DFT results

formula & symmetry & system & method & result & measured \\
\hline
wurtzite zinc monosulfide(11-20) slab & - & 7.7 Å film & PBEsol & EA 3.69 eV & ZnS (cubic, F-43m): electron affinity = 3.9 eV (298 K) \\
TiSn2S4Se2 & #8 & - & SevenNet-0+D3(BJ) (machine-learned potential) & VRH shear modulus G 15.82 GPa; Young's modulus (Voigt–Reuss–Hill average) 41.00 GPa; Poisson's ratio (Hill) 0.295 & - \\